[r2SCAN] (101)-oriented La5Ga4Al surface in P4/mmm, d_slab = 3.6 Å: specific surface energy = 1.10 J/m^2
[PET-OMAD-S+D3(BJ) (machine-learned potential)] (001)-oriented Cu2ZrSSeTe surface in C2/m, d_slab = 7.0 Å: specific surface energy = 0.80 J/m^2